formula & case & functional & Al-F Wiberg bond order (bond to the leaving group) & intrinsic atomic orbital charge on the central Al [e] & intrinsic atomic orbital charge on the leaving F [e] & HOMO energy [eV] & LUMO energy (may be a diffuse state) [eV] \\
\hline
aqueous [AlF(H2O)4-F]⁺ & bond at the dash intact, prior to any attack & ωB97M-V/SMD//B3LYP-D4 & 0.48 & 1.57 & -0.70 & -12.397 & 0.394 \\